Compound	Space group	Theory	Formation energy per atom [eV/atom]
Be2 Cl6 Hg1 In2	P-1	r2SCAN+rVV10	-1.26
Ag4 Ga1 Mg3	I4/mmm	r2SCAN meta-GGA	-0.17
KLi3Ca4Cl12	Im-3	r2SCAN+rVV10	-2.51
Mg2 Rh4 Sn1 Zr1	P4/mmm	r2SCAN meta-GGA	-0.78
At3 Y2	C2/m	r2SCAN+rVV10	-1.08
dibenzotetrathiafulvalene	Cc	r2SCAN+rVV10	0.10
Co1 Ga4 La1	Cmcm	r2SCAN meta-GGA	-0.48
CsCoCl3·2H2O	Pcca	r2SCAN+U	-1.33
Ir5 Ti6 W1	Cmmm	r2SCAN meta-GGA	-0.83
K3Np2VSe6	C2/m	r2SCAN+rVV10	-1.58
Ba3 Cu2 Pd2	C2/m	r2SCAN meta-GGA	-0.32
C14H8MnN8	C2/c	r2SCAN+rVV10	0.07
Hf2ZrCo	Cmcm	r2SCAN meta-GGA	-0.15
In1 S4 Si1 Tl1	Pnma	r2SCAN+rVV10	-0.73
Mg2 Rh1 Sc3	Cmmm	r2SCAN meta-GGA	-0.38
LaPt3Ge	P4mm	r2SCAN meta-GGA	-1.02
HgScPuO6	P-31c	r2SCAN meta-GGA	-2.25
BaRh5As3	Cmcm	r2SCAN meta-GGA	-0.68
C13H14CoN2O8S2	P-1	r2SCAN+rVV10	-0.48
Ni2 Sc3 Zr1	Pmc2_1	r2SCAN meta-GGA	-0.33
Ac3 Fe2 Li1 O9	P-3m1	r2SCAN+U	-2.77
Ba6AsSe2Br3	C2/m	r2SCAN+rVV10	-2.09
Co3 Ga1 Zr3	Cmcm	r2SCAN meta-GGA	-0.32
Cu3 In1	Pmmn	r2SCAN meta-GGA	-0.01
Ag3 Am1 S3	R-3	r2SCAN meta-GGA	-0.78
C12H10Cl2HgN2O4	P-1	r2SCAN+rVV10	-0.37
Au1 Bi4 Pd1	I4/mcm	r2SCAN+rVV10	-0.04
ordered Mg0.25Zn0.75Ni	P4/mmm	r2SCAN meta-GGA	-0.22
K2Cu(C2O4)2·4H2O	P21/c	r2SCAN+rVV10	-1.27
Ag1 Br8 Ga2	C2/m	r2SCAN+rVV10	-0.74
Pd6 Sc5 Y1	Cmmm	r2SCAN meta-GGA	-0.89
ordered CaPt2Ga1.5Al0.5	P-4m2	r2SCAN meta-GGA	-1.00